DFT results

We ran PBE on GaAlN2 in P3m1, No. 156 and found that its computed band gap is 2.79 eV.
We ran PBE on Ti2GeSi3 in P2/c, No. 13 (+2% biaxial strain in the (001) plane) and found that its computed band gap is 0.00 eV.
When HfSnC2 in P3m1, No. 156 is calculated with HSE06@PBE, the computed band gap is 1.38 eV.
We ran GW (G0W0 from PBE) on TlBr in F-43m, No. 216 (on the lattice of TlCl) and found that its computed band gap is 4.34 eV. In experiments on unstrained TlBr (Pm-3m), the band gap is 2.7 eV.
When wurtzite ZnSe (+3% biaxial strain in the (0001) plane, other dimensions held) is calculated with vdW-DF-cx, the computed band gap is 1.11 eV. Experimentally, unstrained ZnSe (wurtzite, P63mc) has a band gap of 2.8 eV (300 K, direct).
We ran PBE on InGaO3 in R-3 (+1.12% shear strain between [1-100] and [11-20]) and found that its computed band gap is 1.48 eV. In experiments on unstrained InGaO3 (β-Ga2O3 type, C2/m), the band gap is 3.3 eV (approximate).
When K2ClBr in R-3m, No. 166 is calculated with HSE06@PBE, the computed band gap is 5.61 eV.
When Ga4AlPAs4 in R3m, No. 160 is calculated with PBEsol, the computed band gap is 0.79 eV.
We ran RPBE+D3 on SnGeSSe3 in P3m1, No. 156 and found that its computed band gap is 0.20 eV.
We ran GW (G0W0 from LDA) on Ga2AlP3 in P3m1 (-1% biaxial strain in the (0001) plane) and found that its computed band gap is 2.12 eV.
We ran LDA on TaNbBi2 in Imm2, No. 44 and found that its computed band gap is 0.00 eV.
When an isolated sheet of Zr3Cl4F2 (-1.5% uniaxial strain in its plane, at right angles to a shortest lattice vector) is calculated with HSE06@PBE, the computed band gap is 1.62 eV.
We ran HSE06@PBE on GeSi5 in P3m1, No. 156 and found that its computed band gap is 0.92 eV.
We ran PBEsol+SOC on TaNbC2 in P-6m2, No. 187 (on the lattice of TaNbN2) and found that its computed band gap is 0.00 eV.
We ran HSE06@PBE on In3Al2BP6 in Cm and found that its computed band gap is 1.27 eV.
We ran PBEsol on GaIn2BN4 in Cm, No. 8 (at 4 GPa) and found that its computed band gap is 0.45 eV.